Calculated properties

Compound & Space group & Case & Theory & Result \\
\hline
WMoSe$_{4}$ (tungsten molybdenum selenide) & - & free-standing 2D crystal, strained +2% along both in-plane axes & PET-MAD-S 1.6 (machine-learned potential) & lowest optical phonon at the zone centre (negative if imaginary) 98.68 cm⁻¹ \\
monoclinic AgCrOF$_{3}$ & #4 & - & PBE+U & lattice constant a 5.513 Å; lattice constant b 4.888 Å; lattice constant c 6.093 Å; β of the conventional cell 104.8 ° \\